Crystal & System & Functional & Total spin population on the Ge atoms [electrons] & Total spin population on the Mn atoms [electrons] & Total spin population on the O atoms [electrons] \\
\hline
argutite (GeO$_{2}$) & manganese replacing germanium, charge -1, spin 2, about D2h symmetry & PBEsol on HSE06 geometries & 0.18 & 3.39 & 0.43 \\